Computed values

compound; space group; theory; result
HfMnCuSe4; Imma; r2SCAN; net magnetic moment 0.57 μB/atom
NpBa2O4; I4/mmm; r2SCAN; "nearest neighbours (Np–O) 2.22 Å; nearest neighbours (Ba–O) 2.51 Å"